| formula | space group | case | theory | result |
|---|---|---|---|---|
| Li3Nb3Mo4B20 | P2/m | - | r²SCAN | magnetization M 0.00 Bohr magnetons per atom |
| Fe2Co4GaSi | P4/mmm | (001) surface | r²SCAN | specific surface energy 2.81 J/m2 |
| Sr5Sb4 | #64 | non-spin-polarized | r²SCAN | mean atomic volume 35.9 Å³/atom |
| Y2Pt2Te5 | #12 | non-spin-polarized | r2SCAN+rVV10 | ΔHf -1.00 eV/atom |
| Sr3MgGeP4 | #62 | - | r²SCAN | ΔHf -1.03 eV/atom |
| MgWAg2 | #129 | - | r²SCAN | volumetric mass density 10.17 g/cm^3; decomposition energy (negative if stable) 262 meV atom⁻¹; cohesive energy Ec 3.71 eV/atom; density of states at the Fermi level 0.42 per eV per atom |
| FeCo2Pd2 | #139 | - | r²SCAN | volumetric mass density 9.97 g/cm^3; decomposition energy (negative if stable) 95 meV atom⁻¹; cohesive energy Ec 4.49 eV/atom; density of states at the Fermi level 0.60 per eV per atom |
| LaHfO2(AsO4) | #7 | - | r2SCAN+rVV10 | volumetric mass density 7.14 g/cm^3; decomposition energy (negative if stable) 45 meV atom⁻¹; cohesive energy Ec 6.47 eV/atom |
| SrLa2Re4O12 | #25 | - | HSE06 | volumetric mass density 8.72 g/cm^3 |
| Ag3GaSiO5 | #2 | - | r²SCAN | volumetric mass density 6.23 g/cm^3; decomposition energy (negative if stable) 42 meV atom⁻¹; cohesive energy Ec 4.51 eV/atom |
| GdZrO4 | P-1 | - | r²SCAN | mean atomic volume 12.3 Å³/atom |
| Co4H(100) | #221 | - | r²SCAN | specific surface energy 2.01 J/m2 |